| crystal | space group | method | hole DOS mass m<sub>dh</sub> [mₑ] | N<sub>V</sub> (300 K) [cm^-3] | energy separation to the next valence band of the same spin [eV] |
|---|---|---|---|---|---|
| Mn<sub>2</sub>TeS<sub>6</sub> | C2/m, monoclinic | r²SCAN+rVV10 | 1.6 | 5.3e+19 | 0.04 |
| TlAg<sub>2</sub>MoBr<sub>8</sub> | P-1, triclinic | r²SCAN+U+rVV10 | 3.4 | 1.6e+20 | 0.03 |